Simulation summary

We ran DFT-PBEsol on monoclinic W3ZrHf4C8 (Cm) (+2.4% biaxial strain in the (001) plane) and found that its cell volume per atom is 12 Å³/atom.
Experimentally, Bi (R-3m) has a bulk modulus of 30 GPa. We ran TPSS on simple cubic bismuth (Pm-3m) and found that its incompressibility is 50 GPa.
We ran PBE+D3 on monoclinic Sn2CuAg5 (Pm) and found that its near-Fermi-level density of states (DOS, window half-width ≈ 0.2 eV) is 0.263 states/eV per atom.
We ran PBE+D3(BJ) on monoclinic Mo2WTaSe8 (Cm) (+0.75% uniaxial strain along [001]) and found that its maximum distance from Mo to its first-shell neighbors is 2.551 Å and its average strain perpendicular to the loading direction is -0.134 %.